Task: estimate the LDA result for MnAl3N (P4/mmm) (remark: doubtful: it includes the strain energy of another functional's geometry).
Answer: formation energy from the elements -0.18 eV atom⁻¹